DFT results

LuScO2 [R-3m], (11-20) surface, 5.2 Å film | MS-B86bl | work function Φ 2.65 eV
TlAcI, neutral iodine vacancy defect (Vac_{I}) in a sheet, 24-atom simulation cell, with respect to the elemental phases | PBEsol | formation energy E_f 3.51 eV
Cu₂Ag₂Co₃(11-20) surface [R3m], t_film = 5.2 Å | r2SCAN | surface formation energy 1.49 J m⁻²
Sn₄ZrS₁₀ [C2/m], two-dimensional crystal, 2-layer stack | HISS | VBM depth below vacuum 7.71 eV
Sc5SiS4 [I4/m], (110) surface, 11.6 Å film | HSE12s | mean density of states in a window of roughly ±0.2 eV centred on EF 0.437 states/eV per atom
ZrHf₂S₄Se₂ [C2], two-dimensional crystal, 1L | HSE06+D3 | calculated bandgap energy 1.75 eV
Al₄Pt₂Ru(11-20) surface [R-3m], t_film = 10.5 Å | r2SCAN | mean density of states in a window of roughly ±0.2 eV centred on EF 0.408 states/eV per atom
Ga₂NiFe₄ [R-3m], neutral carbon interstitial (Cᵢ), 28-atom simulation cell | r2SCAN+rVV10 | mean density of states in a window of roughly ±0.4 eV centred on EF 0.497 states/eV per atom | near-EF spin polarization -26.25 % | largest atomic spin magnetic moment 2.766 μB
Pb₂MgS₂Se(10-10) surface [P-3m1], t_film = 14.0 Å | r2SCAN+rVV10 | surface formation energy 0.58 J m⁻²
Al₂Ti(100) surface [Pmmn], t_film = 7.7 Å | r2SCAN | average nearest-neighbor distance ⟨dNN⟩ 2.742 Å | extent of the slab's atomic coordinates along the surface normal 5.992 Å | min. internuclear distance 2.709 Å
Mo₃Hf₂Si₄(010) surface [P2₁/c], t_film = 10.0 Å | r2SCAN | mean density of states in a window of roughly ±0.2 eV centred on EF 0.485 states/eV per atom
NbY₃O₇ [C222₁] | PBEsol | static dielectric constant 27.1